DFT results

According to r2SCAN+U, Ba$_2$CePtO$_6$ (Fm-3m, No. 225) has a magnetization M of 0.00 μB per atom.